According to r²SCAN on r²SCAN+rVV10 geometries, a surface W atom (bonded to 10 W, and to O and C of the adsorbate; level with the adsorbate-free surface's top heavy atom; one of 2 alike) beside intact adsorbed CoCp(CO)2 on bare W(110) (coverage 0.88 per nm²) (remark: at best metastable, as a reacted form is lower) has a Bader charge of W (ground state) of 0.38 e and a Bader charge of W (with the core hole, counting its charge) of -0.19 e.

At the ωB97X-D3(BJ) level, the protolytic cleavage of a ligand from TaBr5 by HN(CH3)2 yielding Ta(N(CH3)2)Br4 and HBr in the gas phase shows a reaction entropy at 298 K and 1 bar of -6.5 J/(mol K) and a zero-point contribution to the reaction enthalpy of -12.8 kJ/mol.

At the HSE06 hybrid DFT level, a nitrogen–carbon defect pair (N_Ge–C_Ge) in α-Ge (at the measured lattice, charge -2, spin 1/2, about C1 symmetry, nucleus: Ge with 4 Ge at 2.45 to 2.48 Å, 4.32 Å from the atom with the most spin) (remark: probably depends on the cell's size; the isotropic part lacks core polarization) shows an isotropic ⁷³Ge hyperfine coupling a of -8.29 MHz and an axial ⁷³Ge hyperfine coupling b (A∥ = a + 2b) of -2.21 MHz.

According to r2SCAN meta-GGA, SiO2 in P4_12_12, tetragonal (low-cristobalite structure, sheared along [100] on the (010) plane, other five stress components relaxed) has a distance between the Si-O neighbours that the load stretches most (at 0% shear strain) of 1.613 Å, a distance between the Si-O neighbours that the load stretches most (at 1.4% shear strain) of 1.613 Å, a distance between the Si-O neighbours that the load stretches most (at 3.5% shear strain) of 1.613 Å, a distance between the Si-O neighbours that the load stretches most (at 7% shear strain) of 1.613 Å, a distance between the Si-O neighbours that the load stretches most (at 10.5% shear strain) of 1.614 Å and a distance between the Si-O neighbours that the load stretches most (at 14% shear strain) of 1.615 Å.

At the CCSD(T)//ωB97X-D3(BJ) level, the gas-phase dissociative ionization e⁻ + Ru(CO)(PMe3) → Ru(PMe3)⁺ + CO + 2 e⁻ (remark: not checked against measurements; a large triples correction; a ground state's spin is unsure) shows a thermochemical threshold energy at 0 K of 8.12 eV.

According to r2SCAN meta-GGA, an O atom (bonded to 3 In; 3.22 Å from the defect) at an O vacancy (charge 0; the missing O was bonded to 4 In; nearest metals In at 2.0 Å, In at 2.1 Å, In at 2.5 Å, In at 2.7 Å and Ga at 3.4 Å) in amorphous oxide with a metal composition of In:Ga:Zn = 4:1:1 (remark: such values missed their lab check; a learned potential made the glass) has a quadrupole coupling C_Q of ¹⁷O of 5.51 MHz and a field-gradient asymmetry η of 0.45.

At the HSE06 hybrid DFT level, C on O's site next to Fe on Ga's site in β-Ga2O3 in C2/m (charge +1, spin 2, on the Ga site with 6 O at a mean 2.00 Å and the O site with 3 Ga at a mean 1.87 Å, about Cs symmetry, nucleus: O with 3 Ga at 1.87 to 2.09 Å and 1 Fe at 2.01 Å, 2.01 Å from the atom with the most spin) (remark: may be spin-contaminated) shows a net p spin on the atom (in its PAW sphere) of 0.072 electrons.

At the TASK on r²SCAN geometries level, Sn-doped InAs (F-43m, 6.25% of As sites substituted, 1.1×10²¹ cm⁻³) (non-SOC calculation, ordered array of charge-neutral dopants, undoped r2SCAN+rVV10 cell parameters) (remark: the same calculation in HSE06 missed its lab check; the mass is rough, as the band is strongly mixed) shows an optical effective mass of the holes of 0.470 m_e and a unscreened plasma energy of 1.81 eV.

According to dielectric-dependent range-separated hybrid r²SCAN, Si replacing one Sn atom in isolated 1L puckered SnS (remark: the defect holds the carrier little better than the perfect sheet does; the same atoms are lower as another defect; an unsure charge correction; a charge is only barely stable; such values missed their lab check) has a transition level above valence band (0/-2) of 2.74 eV, a transition level below conduction band (0/-2) of 0.35 eV and a transition level relative to the vacuum level (0/-2) of -2.94 eV.

According to ωB97M-V/C-PCM//B3LYP-D4, aqueous H2O2 oxidation, with HF participating, of the Si–Ge bond in a cluster mimicking SiGe (SiH3-GeH3) (single-step oxidation, alternative to the lowest path found, 3 added explicit waters, 1 M preassembled etchant) (remark: this method missed its lab check; ωB97M-V's barriers for Ge and SiGe are far above those from measured etch rates) has a Gibbs energy barrier at 25 °C (largest rise from the reactants or any minimum reached first) of 142.0 kJ/mol.

At the DFT (PBEsol) level, a 3-atom Co cluster on bare bixbyite In2O3(111) (lowest form found, including any reaction with the surface) (remark: the same calculation in r2SCAN+rVV10 missed its lab check; it reacts with the surface, and a lower structure may well be missing; its magnetic state differs between methods) shows a binding energy per atom against isolated adatoms (positive if bound) of 0.43 eV, an energy per atom relative to the bulk metal of 1.17 eV and a binding energy per atom against free atoms (positive if bound) of 4.65 eV.

At the HSE06+rVV10 on r²SCAN+rVV10 geometries level, one Sr atom on free-standing monolayer InSe with one Se vacancy in the upper face (remark: the same calculation in r2SCAN+rVV10 missed its lab check) shows an energy relative to the free atom (at the transition state for passing through) of -1.83 eV and an energy relative to an adatom on the pristine sheet (at the transition state for passing through) of -0.58 eV.

According to DFT (PBEsol), the band of the O-H stretch of OH bonded to two Hf (3 modes per cell) at the reacting site before the step O-H* + O-Hf(OH)3* → (O)2Hf(OH)2* + H2O (earlier: HfCl4 binds at O-H and loses Cl as HCl, then H2O replaces the grafted group's Cl with OH, releasing HCl (three times)) on hydroxylated monoclinic HfO2(-111) with terminal and bridging OH densities of 2.3 and 2.3 nm⁻² respectively (A_cell = 1.3 nm²) (remark: such values missed their lab check in r2SCAN+rVV10) has a harmonic wavenumber (intensity-weighted mean) of 3586 cm-1.

At the optB88-vdW//rev-vdW-DF2 level, the reaction Ti(N(CH3)2)2Cl2* → Ti(N(CH3)2)Cl2* + N(CH3)2* on Al-terminated Al3Ti(110) precovered with 8.6 Cl per nm² (lateral cell area: 1.4 nm²) (remark: the same calculation in rev-vdW-DF2 missed its lab check on clean surfaces' barriers; the surface itself rearranges; the program warned about an electronic state; may include a further rebuilding of the surface; the layer is metastable; only an estimate, as no saddle converged; it binds differently on the clean surface) shows an energy of the transition state less that on the clean surface, both relative to the gas of 4.16 eV.

At the rev-vdW-DF2//r²SCAN+rVV10 level, the reaction HF(g) → HF(surface, split or whole) on HF-exposed fluorinated α-Al2O3(0001) (starting surface 15.3 bridging F/nm², HF uptake 5.8 per nm²) (A = 1.37 nm² per surface cell) (remark: not checked against measurements; a rebuilt layer, which a real surface needn't reach) shows a mean reaction energy (from zero up to this coverage) of -0.72 eV and a mean reaction energy (from 4.4 per nm² up to this coverage) of -0.75 eV.

According to optB88-vdW on rev-vdW-DF2 geometries, an ordered monolayer of the amine C4H11N (R-NH2 → RNH2*, R = butyl) on bare Pt(111) (3.75 molecules per nm², 1 per cell) (remark: not checked against measurements) has a reaction energy per molecule (from the uncoated surface and the gas, negative if favourable) of -1.48 eV.

At the RPBE//r²SCAN+rVV10 level, the reaction Br(g) → Br(surface) on clean Rh(111) surface after uptake of 8.0 Br atoms/nm² (A = 0.75 nm² per surface cell) (remark: r2SCAN+rVV10 missed its lab check; r2SCAN+rVV10's magnetism here may be an artefact) shows a mean reaction energy (from zero up to this coverage) of -2.10 eV.

According to r2SCAN meta-GGA, He bound to the Mo vacancy in Mo3Al in Pm-3n, cubic (10 Mo and 4 Al around the helium atom) (remark: rough, from a coarse k-mesh) has a relaxation volume of -1.5 Å³.

According to RPBE, a single Co adatom on two layers of pseudomorphic Rh on Ir(111) (remark: the same calculation in r2SCAN+rVV10 missed its lab check on metal adatoms; the added element's arrangement is assumed) has an adsorption energy from the free atom (negative if bound) of -3.392 eV.

According to TASK, missing O atom with N added, near the boundary of amorphous HfO2 on amorphous SiO2 (distance from interface 1 into the amorphous HfO2: 1.2 Å) (remark: one site in one model; the passivant doesn't stay bonded at the defect; includes a wider rearrangement of the stack; an unsure charge correction; the same calculation in HSE06 missed its lab check) has a transition level above valence band of amorphous HfO2 (+5/+2) of 1.00 eV.

According to PBEsol on r²SCAN geometries, one impact of a neutral 5 eV Cl atom on bare Ru(0001) (incident along the normal, aimed at a point 0.1 Å from the highest Ru atom, on a line that passes 0.10 Å from Ru at the top and 1.48 Å from Ru 2.0 Å below the top, slab at 0 K, at the moment of the greatest force on the projectile) (remark: not checked against measurements; one trajectory, not a mean) has a potential energy (relative to the slab at rest and the projectile far away) of 2.59 eV.

According to HSE06 hybrid DFT, an antimony dopant on a gallium site (Sb_Ga) in CuAu-type InGaAs2 (ordered alloy, lowest-energy configuration for each charge state) (remark: not checked against measurements) has a lowest principal value of the elastic dipole (positive if it expands the crystal) (charge +2, Fermi level at the valence band top) of 3.8 eV, a middle principal value of the elastic dipole (positive if it expands the crystal) (charge +2, Fermi level at the valence band top) of 8.9 eV and a highest principal value of the elastic dipole (positive if it expands the crystal) (charge +2, Fermi level at the valence band top) of 8.9 eV.

According to DD-RSH-CAM, an oxygen dopant on a germanium site (O_Ge) in GeSi3 in P-4m2, tetragonal (ordered alloy) (remark: a charge may not be stable; this method missed its lab check) has a transition level below conduction band (0/-1) of 0.11 eV.

According to harmonic transition-state theory on rev-vdW-DF2, the surface reaction AlHCl* → AlCl* + H* over η2-CuAl(001) (Al/Cu termination, b < c < a setting) (remark: this method missed its lab check on barriers) has a log10 of the forward rate constant in s⁻¹ (200 °C) of 5.6, a log10 of the forward rate constant in s⁻¹ (300 °C) of 6.9, a log10 of the forward rate constant in s⁻¹ (400 °C) of 7.8 and a log10 of the backward rate constant in s⁻¹ (300 °C, per site at unit coverages) of 8.6.